Calculated properties

- TiGeO4 in Cmmm: r2SCAN+U density 5.16 g/cm³, energy above competing phases 13 meV/atom
- KGa4AlSnP6 in P3m1: HSE06 volume 22.4 Å³/atom
- Tl2PbVO4 in Pnma: HSE06 (remark: without scattering by spins) lattice thermal conductivity along a at 300 K by the Boltzmann equation in HSE06 0.45 W/(m K), lattice thermal conductivity along b at 300 K by the Boltzmann equation in HSE06 1.63 W/(m K), lattice thermal conductivity along c at 300 K by the Boltzmann equation in HSE06 0.42 W/(m K), mean lattice thermal conductivity with one isotope of each element at 300 K by the Boltzmann equation in HSE06 0.84 W/(m K), lattice thermal conductivity in its best direction at 300 K by the Boltzmann equation in HSE06 1.63 W/(m K)
- FeCoNi2 in P42/mmc: phonons alone in PBEsol, with the spins held in order, at 300 K phonon-limited mean free path of electrons at 300 K 69.8 nm, phonon-limited resistivity at 300 K 2.09 μΩ cm